{"compound": "orthorhombic CaSbNO₂", "space_group": "Ima2", "method": "mBJ", "mean electron mass [m_e]": 0.45}
{"compound": "rhombohedral Ag₂KAsCl₆", "space_group": "R3̄", "method": "DFT (LDA)", "mean electron mass [m_e]": 0.95}